Computed values

- ZnNa₂GeO₄ (#7): r²SCAN optical dielectric constant calculated with r2SCAN 2.88
- CaIrO3-type Al₂O₃ (#63): r²SCAN optical dielectric constant calculated with r2SCAN 3.28; vs lab value: Al2O3 (phase not stated): electronic permittivity 3.1
- ordered Mg₀.₇₅Hg₀.₂₅Te (#215): r²SCAN optical dielectric constant calculated with r2SCAN 6.29
- ThTe₂Br₂ (#12): r²SCAN optical dielectric constant calculated with r2SCAN 7.08